First-principles data

We ran DD-RSH-CAM on a tungsten interstitial (W_{i}) in zinc-blende indium monophosphide and found that its nearest-neighbour W–P distance, charge state +4 is 2.40 Å, its nearest-neighbour W–P distance, charge state +3 is 2.43 Å, its nearest-neighbour W–P distance, charge state +2 is 2.47 Å and its nearest-neighbour W–P distance, charge state +1 is 2.33 Å.